Calculated properties

Co3NiAl4 [Im-3m, no. 229] / PBE (remark: doubtful: it includes the strain energy of another functional's geometry) / enthalpy of mixing ΔH_mix from the Pm-3m end members CoAl and NiAl 13.24 meV per atom